Relaxed structures from a DFT study of SiCl4 adsorbed on Ni-terminated δ-Ni2Si(100) (axes b < a < c) precovered with 2.9 PF3 per nm²

They can include metastable forms and reference structures, such as a clean host or a free molecule. Learned potentials proposed many of the starting structures, and made any amorphous part.

A slab (Cl4F9Ni48P3Si25), relaxed in rev-vdW-DF2 with the first 32 atoms held:
89
Lattice="10.2355 0 0 -0.551 10.2207 0 0 0 25" pbc="T T F"
Ni 0.311 1.679 6
Ni 7.85 4.234 6
Ni 5.154 6.789 6
Ni 2.457 9.344 6
Ni 4.737 0.949 6.646
Ni 2.041 3.504 6.646
Ni 9.58 6.059 6.646
Ni 6.883 8.614 6.646
Si 9.008 0.055 6.872
Si 6.311 2.61 6.872
Si 3.615 5.165 6.872
Si 0.918 7.72 6.872
Si 2.542 1.332 7.232
Si -0.155 3.887 7.232
Si 7.384 6.443 7.232
Si 4.687 8.998 7.232
Ni 8.507 2.226 7.459
Ni 5.81 4.782 7.459
Ni 3.114 7.337 7.459
Ni 0.417 9.892 7.459
Ni 6.777 0.401 8.104
Ni 4.081 2.956 8.104
Ni 1.384 5.511 8.104
Ni 8.923 8.067 8.104
Ni 0.762 2.154 8.508
Ni 8.3 4.709 8.508
Ni 5.604 7.264 8.508
Ni 2.907 9.819 8.508
Ni 9.268 0.329 9.154
Ni 6.571 2.884 9.154
Ni 3.874 5.439 9.154
Ni 1.178 7.994 9.154
Si 4.997 1.217 9.299
Si 2.296 3.781 9.317
Si 9.842 6.329 9.317
Si 7.137 8.888 9.3
Si 8.733 2.465 9.779
Si 6.03 5.016 9.792
Si 3.334 7.569 9.792
Si 0.639 10.125 9.792
Ni 2.778 1.583 9.894
Ni 0.076 4.131 9.921
Ni 7.622 6.692 9.894
Ni 4.916 9.239 9.905
Ni 7.186 0.832 10.563
Ni 4.49 3.381 10.576
Ni 1.791 5.941 10.573
Ni 9.325 8.498 10.576
Ni 0.361 1.72 11.046
Ni 7.888 4.285 11.046
Ni 5.188 6.825 11.054
Ni 2.491 9.381 11.054
Ni 4.729 0.918 11.516
Ni 2.025 3.498 11.54
Ni 9.575 6.044 11.54
Ni 6.852 8.604 11.516
Si 2.523 1.312 12.186
Ni 8.5 2.22 12.199
Si 6.252 2.546 12.155
Si 3.558 5.091 12.197
Si 7.365 6.423 12.187
Ni 3.098 7.321 12.234
Si 0.847 7.66 12.197
Si 4.683 8.993 12.235
Si 8.396 10.213 12.156
Si -0.146 3.897 12.255
Ni 5.786 4.755 12.251
Ni 0.392 9.867 12.251
Ni 6.771 0.395 12.949
Ni 4.051 2.885 12.955
Ni 1.384 5.512 12.991
Ni 8.854 8.034 12.955
P 3.796 2.425 14.959
P 1.692 5.837 15.029
P 8.408 7.759 14.96
Cl 6.833 0.466 15.255
F 3.753 0.893 15.368
Cl 10.044 1.466 15.442
Cl 7.65 3.731 15.434
F 6.881 7.635 15.37
F 3.162 5.663 15.597
F 1.441 7.296 15.596
F 2.439 2.84 15.656
F 8.895 6.428 15.662
Si 8.164 1.879 16.056
F 4.759 2.914 16.116
F 8.846 8.75 16.113
F 0.937 5.042 16.164
Cl 7.982 1.693 18.065

A slab (Cl4F9Ni48P3Si25), relaxed in rev-vdW-DF2 with the first 32 atoms held:
89
Lattice="10.2355 0 0 -0.551 10.2207 0 0 0 25" pbc="T T F"
Ni 0.311 1.679 6
Ni 7.85 4.234 6
Ni 5.154 6.789 6
Ni 2.457 9.344 6
Ni 4.737 0.949 6.646
Ni 2.041 3.504 6.646
Ni 9.58 6.059 6.646
Ni 6.883 8.614 6.646
Si 9.008 0.055 6.872
Si 6.311 2.61 6.872
Si 3.615 5.165 6.872
Si 0.918 7.72 6.872
Si 2.542 1.332 7.232
Si -0.155 3.887 7.232
Si 7.384 6.443 7.232
Si 4.687 8.998 7.232
Ni 8.507 2.226 7.459
Ni 5.81 4.782 7.459
Ni 3.114 7.337 7.459
Ni 0.417 9.892 7.459
Ni 6.777 0.401 8.104
Ni 4.081 2.956 8.104
Ni 1.384 5.511 8.104
Ni 8.923 8.067 8.104
Ni 0.762 2.154 8.508
Ni 8.3 4.709 8.508
Ni 5.604 7.264 8.508
Ni 2.907 9.819 8.508
Ni 9.268 0.329 9.154
Ni 6.571 2.884 9.154
Ni 3.874 5.439 9.154
Ni 1.178 7.994 9.154
Si 5 1.222 9.321
Si 2.305 3.782 9.315
Si 9.84 6.337 9.296
Si 7.14 8.891 9.319
Si 3.359 7.592 9.715
Si 8.738 2.474 9.786
Si 6.019 5.019 9.801
Si 0.652 10.118 9.793
Ni 2.774 1.572 9.906
Ni 0.102 4.161 9.887
Ni 7.609 6.689 9.888
Ni 4.92 9.245 9.919
Ni 7.185 0.829 10.558
Ni 4.472 3.373 10.572
Ni 9.327 8.492 10.564
Ni 1.899 6.047 10.681
Ni 0.351 1.719 11.044
Ni 7.872 4.278 11.047
Ni 5.085 6.822 11.063
Ni 2.508 9.254 11.096
Ni 4.71 0.917 11.541
Ni 2.012 3.502 11.533
Ni 9.555 6.047 11.508
Ni 6.841 8.57 11.539
Si 8.4 10.192 12.12
Si 2.523 1.308 12.204
Ni 8.477 2.2 12.216
Si 6.23 2.541 12.188
Si -0.196 3.864 12.168
Ni 5.761 4.754 12.226
Si 3.52 5.103 12.24
Si 7.351 6.422 12.194
Si 0.883 7.648 12.192
Si 4.679 8.999 12.24
Ni 0.402 9.866 12.218
Ni 3.144 7.323 12.707
Ni 8.901 8.016 12.927
Ni 6.79 0.384 12.962
Ni 4.02 2.917 12.965
Ni 1.262 5.453 12.989
P 3.732 7.41 14.697
P 7.202 0.65 14.978
P 3.712 2.638 14.993
F 5.28 7.439 15.033
Cl 9.032 8.024 15.229
Cl 0.672 5.247 15.3
F 8.729 0.717 15.417
Cl 7.568 4.996 15.401
F 2.228 2.72 15.546
F 4.067 1.238 15.639
F 3.266 8.623 15.596
F 6.763 1.995 15.696
F 3.38 6.257 15.727
Si 9.153 6.097 15.985
F 4.384 3.562 16.087
F 6.177 9.875 16.114
Cl 9.278 6.233 18.003

A slab (Cl4F9Ni48P3Si25), relaxed in rev-vdW-DF2 with the first 32 atoms held:
89
Lattice="10.2355 0 0 -0.551 10.2207 0 0 0 25" pbc="T T F"
Ni 0.311 1.679 6
Ni 7.85 4.234 6
Ni 5.154 6.789 6
Ni 2.457 9.344 6
Ni 4.737 0.949 6.646
Ni 2.041 3.504 6.646
Ni 9.58 6.059 6.646
Ni 6.883 8.614 6.646
Si 9.008 0.055 6.872
Si 6.311 2.61 6.872
Si 3.615 5.165 6.872
Si 0.918 7.72 6.872
Si 2.542 1.332 7.232
Si -0.155 3.887 7.232
Si 7.384 6.443 7.232
Si 4.687 8.998 7.232
Ni 8.507 2.226 7.459
Ni 5.81 4.782 7.459
Ni 3.114 7.337 7.459
Ni 0.417 9.892 7.459
Ni 6.777 0.401 8.104
Ni 4.081 2.956 8.104
Ni 1.384 5.511 8.104
Ni 8.923 8.067 8.104
Ni 0.762 2.154 8.508
Ni 8.3 4.709 8.508
Ni 5.604 7.264 8.508
Ni 2.907 9.819 8.508
Ni 9.268 0.329 9.154
Ni 6.571 2.884 9.154
Ni 3.874 5.439 9.154
Ni 1.178 7.994 9.154
Si 4.996 1.223 9.307
Si 2.301 3.777 9.307
Si 9.839 6.335 9.329
Si 7.145 8.888 9.329
Si 6.06 5.045 9.718
Si 8.724 2.463 9.797
Si 3.338 7.566 9.797
Si 0.645 10.132 9.787
Ni 2.79 1.595 9.904
Ni 0.072 4.13 9.91
Ni 7.623 6.695 9.919
Ni 4.918 9.238 9.909
Ni 7.185 0.816 10.572
Ni 4.583 3.487 10.596
Ni 1.776 5.941 10.572
Ni 9.325 8.492 10.574
Ni 0.352 1.719 11.046
Ni 2.495 9.387 11.046
Ni 7.786 4.269 11.066
Ni 5.192 6.726 11.067
Ni 4.716 0.933 11.52
Ni 2.026 3.482 11.521
Ni 9.551 6.013 11.554
Ni 6.838 8.583 11.554
Si 2.52 1.309 12.22
Ni 8.486 2.201 12.22
Si 6.248 2.56 12.151
Si -0.175 3.866 12.228
Si 3.569 5.099 12.151
Si 7.367 6.425 12.221
Ni 3.089 7.315 12.22
Si 0.846 7.633 12.21
Si 4.667 8.976 12.228
Ni 0.385 9.859 12.209
Si 8.374 10.199 12.21
Ni 5.803 4.773 12.643
Ni 4.024 2.897 12.886
Ni 6.718 0.388 12.959
Ni 1.375 5.451 12.959
Ni 8.895 8.037 12.954
P 6.017 4.989 14.691
P 6.349 0.527 14.989
P 1.539 5.096 14.99
F 7.434 4.745 15.349
Cl 8.808 7.948 15.254
F 5.702 6.388 15.358
F 4.853 0.771 15.453
F 1.845 3.612 15.458
Cl 10.158 0.97 15.646
Cl 1.773 8.901 15.65
F 5.17 4.091 15.683
F 7.009 1.683 15.845
F 2.675 5.804 15.835
F 0.336 5.375 15.981
F 6.12 9.549 15.973
Si -0.138 9.302 16.189
Cl -0.405 9.024 18.179

A slab (Cl4F9Ni48P3Si25), relaxed in rev-vdW-DF2 with the first 32 atoms held:
89
Lattice="10.2355 0 0 -0.551 10.2207 0 0 0 25" pbc="T T F"
Ni 0.311 1.679 6
Ni 7.85 4.234 6
Ni 5.154 6.789 6
Ni 2.457 9.344 6
Ni 4.737 0.949 6.646
Ni 2.041 3.504 6.646
Ni 9.58 6.059 6.646
Ni 6.883 8.614 6.646
Si 9.008 0.055 6.872
Si 6.311 2.61 6.872
Si 3.615 5.165 6.872
Si 0.918 7.72 6.872
Si 2.542 1.332 7.232
Si -0.155 3.887 7.232
Si 7.384 6.443 7.232
Si 4.687 8.998 7.232
Ni 8.507 2.226 7.459
Ni 5.81 4.782 7.459
Ni 3.114 7.337 7.459
Ni 0.417 9.892 7.459
Ni 6.777 0.401 8.104
Ni 4.081 2.956 8.104
Ni 1.384 5.511 8.104
Ni 8.923 8.067 8.104
Ni 0.762 2.154 8.508
Ni 8.3 4.709 8.508
Ni 5.604 7.264 8.508
Ni 2.907 9.819 8.508
Ni 9.268 0.329 9.154
Ni 6.571 2.884 9.154
Ni 3.874 5.439 9.154
Ni 1.178 7.994 9.154
Si 5.009 1.223 9.319
Si 2.303 3.783 9.298
Si 9.836 6.331 9.294
Si 7.143 8.889 9.328
Si 6.047 5.037 9.715
Si 8.714 2.467 9.809
Si 3.342 7.569 9.787
Si 0.654 10.139 9.78
Ni 2.811 1.609 9.891
Ni 0.072 4.125 9.883
Ni 7.618 6.691 9.898
Ni 4.919 9.235 9.919
Ni 7.192 0.808 10.572
Ni 1.776 5.946 10.563
Ni 9.336 8.491 10.561
Ni 4.584 3.497 10.707
Ni 0.345 1.714 11.047
Ni 2.516 9.401 11.045
Ni 7.722 4.253 11.117
Ni 5.191 6.734 11.052
Ni 4.754 0.951 11.538
Ni 2.022 3.488 11.51
Ni 9.534 5.987 11.502
Ni 6.847 8.568 11.553
Si 0.852 7.633 12.112
Si 2.524 1.304 12.158
Ni 8.48 2.188 12.234
Si -0.19 3.847 12.184
Si 3.53 5.1 12.182
Si 7.366 6.402 12.192
Ni 3.097 7.324 12.207
Ni 0.404 9.855 12.216
Si 8.401 10.18 12.166
Si 6.232 2.576 12.266
Si 4.687 8.996 12.252
Ni 5.757 4.821 12.719
Ni 1.324 5.466 12.924
Ni 8.915 7.991 12.92
Ni 6.782 0.38 12.979
Ni 3.97 2.873 13.037
P 5.679 5.521 14.68
P 7.084 0.545 15.024
P 3.486 2.299 14.975
F 5.989 7.048 14.99
Cl 1.007 5.257 15.21
Cl 8.956 7.725 15.235
F 3.865 0.812 15.388
F 1.945 2.221 15.36
F 4.319 5.497 15.494
F 8.573 0.552 15.57
Cl 1.986 8.426 15.659
F 6.605 1.854 15.779
F 6.619 4.892 15.786
Si 0.525 7.095 16.04
F 5.955 9.71 16.053
F 3.972 2.984 16.316
Cl 0.234 6.821 18.026

A slab (Cl4F9Ni48P3Si25), relaxed in rev-vdW-DF2 with the first 32 atoms held:
89
Lattice="10.2355 0 0 -0.551 10.2207 0 0 0 25" pbc="T T F"
Ni 0.311 1.679 6
Ni 7.85 4.234 6
Ni 5.154 6.789 6
Ni 2.457 9.344 6
Ni 4.737 0.949 6.646
Ni 2.041 3.504 6.646
Ni 9.58 6.059 6.646
Ni 6.883 8.614 6.646
Si 9.008 0.055 6.872
Si 6.311 2.61 6.872
Si 3.615 5.165 6.872
Si 0.918 7.72 6.872
Si 2.542 1.332 7.232
Si -0.155 3.887 7.232
Si 7.384 6.443 7.232
Si 4.687 8.998 7.232
Ni 8.507 2.226 7.459
Ni 5.81 4.782 7.459
Ni 3.114 7.337 7.459
Ni 0.417 9.892 7.459
Ni 6.777 0.401 8.104
Ni 4.081 2.956 8.104
Ni 1.384 5.511 8.104
Ni 8.923 8.067 8.104
Ni 0.762 2.154 8.508
Ni 8.3 4.709 8.508
Ni 5.604 7.264 8.508
Ni 2.907 9.819 8.508
Ni 9.268 0.329 9.154
Ni 6.571 2.884 9.154
Ni 3.874 5.439 9.154
Ni 1.178 7.994 9.154
Si 4.997 1.222 9.307
Si 2.3 3.78 9.329
Si 9.842 6.333 9.329
Si 7.142 8.889 9.307
Si 8.757 2.49 9.718
Si 6.034 5.011 9.797
Si 3.341 7.577 9.787
Si 0.634 10.128 9.798
Ni 2.769 1.575 9.909
Ni 0.084 4.14 9.919
Ni 7.614 6.682 9.909
Ni 4.936 9.26 9.904
Ni 7.28 0.932 10.596
Ni 4.473 3.386 10.572
Ni 1.787 5.936 10.574
Ni 9.331 8.481 10.572
Ni 5.191 6.831 11.046
Ni 2.497 9.384 11.046
Ni 0.246 1.713 11.067
Ni 7.888 4.171 11.066
Ni 4.722 0.926 11.52
Ni 6.861 8.598 11.521
Ni 2.011 3.457 11.553
Ni 9.534 6.027 11.554
Si 8.945 0.005 12.151
Si 2.52 1.31 12.227
Si 6.264 2.544 12.152
Si -0.172 3.869 12.221
Ni 5.785 4.759 12.22
Si 3.542 5.077 12.209
Si 7.363 6.42 12.228
Ni 3.081 7.303 12.209
Si 0.834 7.643 12.21
Si 4.665 8.973 12.22
Ni 0.396 9.865 12.221
Ni 8.498 2.217 12.644
Ni 6.721 0.341 12.886
Ni 4.07 2.895 12.959
Ni 1.355 5.481 12.954
Ni 8.862 8.053 12.96
P 8.699 2.444 14.692
P 4.224 2.528 14.989
P 8.497 8.2 14.99
F 8.375 3.846 15.349
Cl 1.271 5.385 15.253
F 4.561 1.048 15.448
F 10.111 2.206 15.362
F 7 8.432 15.456
Cl 4.465 6.359 15.641
F 7.845 1.55 15.682
Cl 2.05 8.632 15.652
F 9.146 9.371 15.836
F 5.335 3.256 15.851
F 3.005 2.771 15.97
F 8.835 7.013 15.983
Si 2.554 6.746 16.188
Cl 2.293 6.46 18.179

A slab (Cl4F9Ni48P3Si25), relaxed in rev-vdW-DF2 with the first 32 atoms held:
89
Lattice="10.2355 0 0 -0.551 10.2207 0 0 0 25" pbc="T T F"
Ni 0.311 1.679 6
Ni 7.85 4.234 6
Ni 5.154 6.789 6
Ni 2.457 9.344 6
Ni 4.737 0.949 6.646
Ni 2.041 3.504 6.646
Ni 9.58 6.059 6.646
Ni 6.883 8.614 6.646
Si 9.008 0.055 6.872
Si 6.311 2.61 6.872
Si 3.615 5.165 6.872
Si 0.918 7.72 6.872
Si 2.542 1.332 7.232
Si -0.155 3.887 7.232
Si 7.384 6.443 7.232
Si 4.687 8.998 7.232
Ni 8.507 2.226 7.459
Ni 5.81 4.782 7.459
Ni 3.114 7.337 7.459
Ni 0.417 9.892 7.459
Ni 6.777 0.401 8.104
Ni 4.081 2.956 8.104
Ni 1.384 5.511 8.104
Ni 8.923 8.067 8.104
Ni 0.762 2.154 8.508
Ni 8.3 4.709 8.508
Ni 5.604 7.264 8.508
Ni 2.907 9.819 8.508
Ni 9.268 0.329 9.154
Ni 6.571 2.884 9.154
Ni 3.874 5.439 9.154
Ni 1.178 7.994 9.154
Si 4.996 1.226 9.322
Si 2.295 3.773 9.301
Si 9.835 6.328 9.301
Si 7.146 8.888 9.323
Si 8.723 2.454 9.8
Si 6.035 5.013 9.793
Si 3.345 7.581 9.778
Si 0.635 10.128 9.793
Ni 2.772 1.576 9.912
Ni 0.075 4.13 9.902
Ni 7.616 6.685 9.912
Ni 4.925 9.249 9.908
Ni 1.805 5.956 10.53
Ni 7.179 0.825 10.58
Ni 4.484 3.392 10.571
Ni 9.336 8.492 10.572
Ni 0.336 1.717 11.053
Ni 7.888 4.261 11.053
Ni 5.194 6.829 11.05
Ni 2.494 9.386 11.051
Ni 4.711 0.949 11.544
Ni 2.011 3.482 11.518
Ni 9.56 6.029 11.518
Ni 6.885 8.588 11.545
Si 3.558 5.109 12.127
Si 0.866 7.661 12.128
Si 2.526 1.331 12.238
Si 6.235 2.54 12.247
Si -0.178 3.862 12.226
Ni 5.8 4.763 12.242
Si 7.384 6.427 12.237
Ni 3.095 7.317 12.239
Si 4.676 8.986 12.201
Ni 0.399 9.88 12.242
Si 8.391 10.195 12.249
Ni 8.472 2.189 12.253
Ni 1.35 5.475 12.858
Ni 6.732 0.353 12.964
Ni 4.027 2.961 12.965
Ni 8.93 8.012 12.966
P 6.551 0.164 15.019
P 3.72 3.34 14.984
P 9.319 7.718 14.985
F 2.499 4.293 15.338
F 0.099 6.548 15.34
F 4.987 9.328 15.615
Cl 0.182 1.838 15.668
Cl 8.029 4.096 15.71
F 4.811 4.101 15.832
F -0.218 8.843 15.841
F 6.096 1.402 15.889
F 7.257 9.981 15.886
F 3.395 2.191 16.014
F 8.184 7.327 16.008
Si 9.366 3.096 16.882
Cl 0.38 4.403 17.807
Cl 8.378 2.024 18.299

A slab (F9Ni48P3Si24), relaxed in rev-vdW-DF2 with the first 32 atoms held:
84
Lattice="10.2355 0 0 -0.551 10.2207 0 0 0 25" pbc="T T F"
Ni 0.311 1.679 6
Ni 7.85 4.234 6
Ni 5.154 6.789 6
Ni 2.457 9.344 6
Ni 4.737 0.949 6.646
Ni 2.041 3.504 6.646
Ni 9.58 6.059 6.646
Ni 6.883 8.614 6.646
Si 9.008 0.055 6.872
Si 6.311 2.61 6.872
Si 3.615 5.165 6.872
Si 0.918 7.72 6.872
Si 2.542 1.332 7.232
Si -0.155 3.887 7.232
Si 7.384 6.443 7.232
Si 4.687 8.998 7.232
Ni 8.507 2.226 7.459
Ni 5.81 4.782 7.459
Ni 3.114 7.337 7.459
Ni 0.417 9.892 7.459
Ni 6.777 0.401 8.104
Ni 4.081 2.956 8.104
Ni 1.384 5.511 8.104
Ni 8.923 8.067 8.104
Ni 0.762 2.154 8.508
Ni 8.3 4.709 8.508
Ni 5.604 7.264 8.508
Ni 2.907 9.819 8.508
Ni 9.268 0.329 9.154
Ni 6.571 2.884 9.154
Ni 3.874 5.439 9.154
Ni 1.178 7.994 9.154
Si 4.997 1.224 9.319
Si 2.302 3.778 9.319
Si 9.837 6.336 9.332
Si 7.145 8.886 9.332
Si 6.059 5.044 9.721
Si 8.724 2.46 9.801
Si 3.335 7.566 9.801
Si 0.65 10.138 9.784
Ni 2.792 1.597 9.914
Ni 0.071 4.128 9.913
Ni 7.622 6.694 9.926
Ni 4.916 9.236 9.913
Ni 9.34 8.507 10.53
Ni 7.19 0.81 10.574
Ni 4.582 3.485 10.601
Ni 1.77 5.946 10.574
Ni 0.353 1.71 11.048
Ni 2.486 9.388 11.048
Ni 7.782 4.265 11.066
Ni 5.188 6.722 11.066
Ni 4.717 0.927 11.536
Ni 2.02 3.482 11.536
Ni 9.545 6.006 11.553
Ni 6.832 8.577 11.553
Si 2.514 1.303 12.231
Ni 8.489 2.199 12.219
Si 6.247 2.55 12.164
Si -0.173 3.863 12.235
Si 3.558 5.098 12.164
Si 7.353 6.409 12.235
Ni 3.087 7.318 12.219
Si 0.841 7.631 12.237
Si 4.664 8.979 12.235
Ni 0.376 9.848 12.23
Si 8.372 10.194 12.237
Ni 5.79 4.761 12.636
Ni 4.017 2.889 12.894
Ni 8.873 8.014 12.863
Ni 6.729 0.381 12.962
Ni 1.366 5.462 12.962
P 5.957 4.935 14.695
P 6.667 0.34 15.033
P 1.331 5.397 15.033
F 7.35 4.665 15.382
F 5.614 6.311 15.383
F 5.076 4.005 15.63
F 5.268 0.358 15.765
F 1.424 4.001 15.764
F 0.073 5.968 15.796
F 6.754 9.334 15.794
F 7.357 1.498 15.857
F 2.451 6.147 15.856
